First-principles data

| Compound | Space group | Case | Method | Remark | Result |
|---|---|---|---|---|---|
| IrAgGa$_6$ | P$\bar{6}$m2, No. 187 | - | DFT-PBEsol | - | mean atomic volume 17.2 Å3/atom |
| ZrPtS$_2$Se$_2$ | - | atomically thin sheet, +3% uniaxial strain in its plane, at right angles to a shortest lattice vector, other dimensions held | revPBE | - | average electron effective mass 0.44 m_0 |
| AgTl | P4/mmm, No. 123 | - | PET-OMat-S (machine-learned potential) | doubtful: it relaxed to a cell whose proportions differ from the given one's by over 8% | elastic modulus C$_{44}$ 3.24 GPa; ν (Hill average) 0.437; longitudinal acoustic velocity (polycrystalline average) 1.905 km s⁻¹; speed of sound (shear waves, polycrystal) 0.638 km s⁻¹; θ$_D$^el 75.10 K |
| ordered Ga$_{0.75}$Al$_{0.25}$As | P3m1, No. 156 | +1.5% uniaxial strain along [0001] | DFT-PBE | - | mean atomic volume 23.9 Å3/atom |
| Ba$_2$BiTaO$_6$ | Pmm2, No. 25 | - | r²SCAN+rVV10 | - | mean atomic volume 17.3 Å3/atom |
| GeSi3 | P3m1 | +0.8% uniaxial strain along [0001] | Tersoff (force field) | - | E(ε) − E(0) 0.676 meV per atom; axial stress under uniaxial loading (tensile positive) 1.312 GPa |
| Gd$_2$CoTiO$_6$ | Fm$\bar{3}$m, No. 225 | - | PET-OMat-S (machine-learned potential) | - | wavenumber of the lowest-lying optical phonon at the Brillouin zone centre (negative if imaginary) -276.2 cm⁻¹ |
| LaInN$_2$ | P4/mmm, No. 123 | - | DFT-PBEsol | - | density of states within about 0.2 eV of the Fermi energy 0.344 states/eV per atom; average band velocity magnitude at E$_F$ 3.033 10⁵ m/s |
| BaZnNF | P4/nmm, No. 129 | - | DFT-PBE | - | wavenumber of the lowest-lying optical phonon at the Brillouin zone centre (negative if imaginary) 45.39 cm⁻¹; mean clamped-ion dielectric constant 5.721; n$_∞$ (orientational average) 2.392 |
| Zn$_3$In$_2$S$_6$ | P3m1, No. 156 | +3.6% biaxial strain in the (0001) plane | PBE+D3(BJ) | without LO-TO splitting | ω$_{max}$(Γ) 372 cm⁻¹ |
| InGa$_3$Se$_2$S$_2$ | P3m1, No. 156 | +3% biaxial strain in the (0001) plane | PBE+D3(BJ) | - | cell parameter a 3.868 angstrom; unit-cell parameter c 15.61 angstrom; density ρ 4.483 g cm⁻³; mean distance to the closest neighbouring atom 2.488 angstrom; shortest Ga–X distance (X in the first shell) 2.430 angstrom; d$_{max}$ from Ga to its first coordination shell 2.622 angstrom |
| SnSi$_6$Ge$_7$ | C2, No. 5 | +1% biaxial strain in the (100) plane | DFT-PBE | doubtful: it includes the strain energy of another functional's geometry | E(ε) − E(0) -2.999 meV per atom |